First-principles data

Crystal, System, Method, Remark, Result
amorphous InGaZnO_x (In/Ga/Zn molar ratio 1/3/6), "Zn atom (bonded to 4 O; to 5 O without the defect; 2.31 Å from the defect) at an O vacancy (charge 0; the missing O was bonded to 2 Ga and 2 Zn; nearest metals Ga at 1.5 Å, Zn at 1.6 Å, Zn at 2.3 Å, Ga at 2.7 Å and Ga at 3.5 Å)", HSE06 on r²SCAN geometries, such values missed their lab check; a learned potential made the glass, nuclear quadrupole coupling constant C_Q of ⁶⁷Zn -21.3 MHz
non-crystalline InGaZnO₄ formed by cooling at 3 kelvin per picosecond, "Zn atom (bonded to 4 O; to 5 O without the defect; 2.37 Å from the defect) at an O vacancy holding one H (charge -1; as H on metal; the missing O was bonded to 2 In and 2 Zn; nearest metals In at 1.7 Å, Zn at 1.9 Å, In at 2.1 Å, Zn at 2.4 Å and Ga at 3.4 Å)", LAK on r²SCAN geometries, "such values missed their lab check; a learned potential made the glass; it may ionize in a larger cell; metals trap two of the electrons, and in HSE06 such forms are almost never as stable as charge +1", nuclear quadrupole coupling constant C_Q of ⁶⁷Zn 24.6 MHz
a-GaZnO (Ga:Zn = 1:5), "Zn atom (neighbours O at 1.90, 1.94, 1.98 and 2.11 Å; nearest metal Zn at 2.92 Å; 2.33 Å from the defect) at interstitial H (charge +1; as a hydroxyl; nearest metals Zn at 2.3 Å, Zn at 2.4 Å, Zn at 2.4 Å, Ga at 2.6 Å and Zn at 3.1 Å)", LAK on r²SCAN geometries, such values missed their lab check; a learned potential made the glass; includes a lasting rearrangement of the glass, nuclear quadrupole coupling constant C_Q of ⁶⁷Zn 22.1 MHz; quadrupolar asymmetry parameter ηQ 0.75
amorphous In-Ga-Zn oxide (In:Ga:Zn = 1:1:4), "Zn atom (bonded to 4 O at 1.95 to 2.05 Å) (the highest in coupling of 3 such), defect-free, quenched sample 5", r²SCAN with semicore states, such values missed their lab check; a learned potential made the glass, nuclear quadrupole coupling constant C_Q of ⁶⁷Zn 18.9 MHz
amorphous Ga-Zn oxide (Ga:Zn = 1:2), "Zn atom (bonded to 3 O at 1.89 to 1.96 Å), defect-free, quenched sample 6", LAK on r²SCAN geometries, such values missed their lab check; a learned potential made the glass, nuclear quadrupole coupling constant C_Q of ⁶⁷Zn 49.0 MHz
a-InZnO (In:Zn = 1:2), "Zn atom (bonded to 4 O at 1.93 to 2.03 Å), defect-free quenched configuration #7", r²SCAN with semicore states, "such values missed their lab check; a learned potential made the glass; the sign means little, as η is near 1", nuclear quadrupole coupling constant C_Q of ⁶⁷Zn -17.3 MHz
a-GaZnO (Ga:Zn = 1:1), "Zn atom (neighbours O at 1.91, 2.00 and 2.05 Å; H at 1.62 Å; nearest metal Zn at 2.82 Å; 1.62 Å from the defect) at an O vacancy holding two H (charge 0; as two H on metals; the missing O was bonded to 2 Ga and 1 Zn; nearest metals Ga at 1.7 Å, Ga at 2.0 Å, Zn at 2.4 Å, Zn at 3.0 Å and Zn at 3.3 Å)", HSE06 on r²SCAN geometries, such values missed their lab check; a learned potential made the glass, nuclear quadrupole coupling constant C_Q of ⁶⁷Zn -17.6 MHz; quadrupolar asymmetry parameter ηQ 0.29
amorphous In-Ga-Zn oxide (In:Ga:Zn = 5:1:6), "Zn atom (bonded to 4 O; 3.01 Å from the defect) at an O vacancy holding one H (charge -1; as H on metal; the missing O was bonded to 1 In and 2 Zn; nearest metals Zn at 1.9 Å, Zn at 2.0 Å, In at 2.4 Å, In at 2.7 Å and Zn at 2.8 Å)", HSE06 on r²SCAN geometries, "such values missed their lab check; a learned potential made the glass; metals trap two of the electrons, and in HSE06 such forms are almost never as stable as charge +1", nuclear quadrupole coupling constant C_Q of ⁶⁷Zn 28.0 MHz
amorphous In-Zn oxide (In:Zn = 1:3), "Zn atom (bonded to 4 O; 3.05 Å from the defect) at interstitial H (charge -1; as a hydroxyl; nearest metals Zn at 2.4 Å, Zn at 2.4 Å, Zn at 2.7 Å, Zn at 2.8 Å and Zn at 2.9 Å)", LAK on r²SCAN geometries, "such values missed their lab check; a learned potential made the glass; it may ionize in a larger cell; metals trap two of the electrons, and in HSE06 such forms are almost never as stable as charge +1; includes a lasting rearrangement of the glass", nuclear quadrupole coupling constant C_Q of ⁶⁷Zn -16.1 MHz
a-GaZnO (Ga:Zn = 2:1), "Zn atom (bonded to 4 O; 3.68 Å from the defect) at an O vacancy holding one H (charge +1; as H on metal; the missing O was bonded to 3 Ga; nearest metals Ga at 1.6 Å, Ga at 2.2 Å, Ga at 2.7 Å, Zn at 3.2 Å and Ga at 3.5 Å)", HSE06 on r²SCAN geometries, "such values missed their lab check; a learned potential made the glass; the sign means little, as η is near 1", nuclear quadrupole coupling constant C_Q of ⁶⁷Zn -16.1 MHz
amorphous InGaZnO_x (In/Ga/Zn molar ratio 1/4/1), "Zn atom (neighbours O at 1.91, 1.97 and 2.01 Å; H at 1.71 Å; nearest metal Zn at 2.71 Å; 1.71 Å from the defect) at an O vacancy holding one H (charge +1; as H on metal; the missing O was bonded to 1 In, 1 Ga and 2 Zn; nearest metals Zn at 1.9 Å, Zn at 1.9 Å, In at 2.2 Å, Ga at 2.5 Å and Ga at 3.6 Å)", HSE06 on r²SCAN geometries, "such values missed their lab check; a learned potential made the glass; the sign means little, as η is near 1", nuclear quadrupole coupling constant C_Q of ⁶⁷Zn -17.7 MHz; quadrupolar asymmetry parameter ηQ 0.90
amorphous InGaZnO_x (In/Ga/Zn molar ratio 3/1/2), "Zn atom (bonded to 4 O; 2.82 Å from the defect) at interstitial H (charge -1; as a hydroxyl; nearest metals Ga at 2.3 Å, Zn at 2.5 Å, In at 2.6 Å, In at 2.8 Å and Zn at 2.8 Å)", HSE06 on r²SCAN geometries, "such values missed their lab check; a learned potential made the glass; it may ionize in a larger cell; metals trap two of the electrons, and in HSE06 such forms are almost never as stable as charge +1", nuclear quadrupole coupling constant C_Q of ⁶⁷Zn 12.2 MHz
a-InZnO (In:Zn = 1:5), "Zn atom (bonded to 4 O; 3.37 Å from the defect) at interstitial H (charge -1; as H on metal; nearest metals Zn at 1.6 Å, Zn at 1.7 Å, Zn at 2.4 Å, Zn at 2.5 Å and In at 3.1 Å)", LAK on r²SCAN geometries, such values missed their lab check; a learned potential made the glass; usually not the lowest form at this charge, nuclear quadrupole coupling constant C_Q of ⁶⁷Zn -9.9 MHz
amorphous In-Zn oxide (In:Zn = 1:1), "Zn atom (bonded to 4 O; 3.26 Å from the defect) at an O vacancy with one H 4.2 Å away (charge +1; as H on metal; the missing O was bonded to 3 In and 1 Zn; the metals nearest to the vacant site are In at 2.0 Å, In at 2.3 Å, In at 2.5 Å, Zn at 2.6 Å and Zn at 2.6 Å)", HSE06 on r²SCAN geometries, such values missed their lab check; a learned potential made the glass, nuclear quadrupole coupling constant C_Q of ⁶⁷Zn -20.6 MHz
amorphous InGaZnO_x (In/Ga/Zn molar ratio 1/3/2), "Zn atom (bonded to 4 O; 3.73 Å from the defect) at an O vacancy (charge 0; the missing O was bonded to 2 In and 1 Ga; nearest metals In at 1.3 Å, In at 1.8 Å, Ga at 2.9 Å, Zn at 3.3 Å and Zn at 3.5 Å)", r²SCAN, such values missed their lab check; a learned potential made the glass, nuclear quadrupole coupling constant C_Q of ⁶⁷Zn 28.1 MHz; quadrupolar asymmetry parameter ηQ 0.64
amorphous InGaZnO_x (In/Ga/Zn molar ratio 2/1/3), "Zn atom (bonded to 4 O; to 5 O without the defect; 2.00 Å from the defect) at an O vacancy holding one H (charge -1; as H on metal; the missing O was bonded to 1 In and 3 Zn; nearest metals In at 1.6 Å, Zn at 2.0 Å, Zn at 2.0 Å, Zn at 2.2 Å and Zn at 3.1 Å)", LAK on r²SCAN geometries, "such values missed their lab check; a learned potential made the glass; it may ionize in a larger cell; metals trap two of the electrons, and in HSE06 such forms are almost never as stable as charge +1", nuclear quadrupole coupling constant C_Q of ⁶⁷Zn -21.5 MHz